{"compound": "CoNi₃Cu₂Sn₂", "space_group": "Fmmm, No. 69", "method": "PBEsol", "mean interatomic distance between cobalt and its 12 nearest neighbouring atoms [Å]": 2.623}
{"compound": "Co₂NiPt₃Cu₆", "space_group": "C2/m, No. 12", "method": "r2SCAN", "mean interatomic distance between cobalt and its 12 nearest neighbouring atoms [Å]": 2.574, "mean interatomic distance between nickel and its 12 nearest neighbouring atoms [Å]": 2.571}